orthorhombic RaCaSn (space group Pnma, no. 62) by r2SCAN → electric field gradient (EFG) V_zz at radium nuclei 16.4 ×10²¹ V/m², EFG asymmetry parameter η at the Ra site 0.33, electric field gradient (EFG) V_zz at calcium nuclei -0.34 ×10²¹ V/m², EFG asymmetry parameter η at the Ca site 0.63, Ca NQCC (absolute value) 0.334 MHz, highest Ca NQR frequency 0.069 MHz
rhombohedral Tl4Ce3MnSe8 (space group R-3m, no. 166) by r2SCAN+rVV10 → electric field gradient (EFG) V_zz at manganese nuclei 0.40 ×10²¹ V/m², EFG asymmetry parameter η at the Mn site 0.00, Mn NQCC (absolute value) 3.17 MHz, highest Mn NQR frequency 0.952 MHz